| formula | symmetry | functional | density ρ [g/cm^3] | decomposition energy ΔEd (compound minus competing phases) [meV atom⁻¹] | cohesive energy [eV/atom] |
|---|---|---|---|---|---|
| KSb2(PO4)(SO4)2 | P-1 | DFT-r2SCAN | 3.68 | -5 | 4.50 |